According to r2SCAN+rVV10, Li₈Si (space group I4/mmm) has a N(E) within ~0.2 eV of E_F of 0.283 states/eV per atom.
At the PBEsol level, β-TiIr (space group Pm3̄m) shows a calculated band-gap energy of 0.0 eV. Measurements on TiIr (phase not stated) find a band gap of 0 eV (a metal, no gap).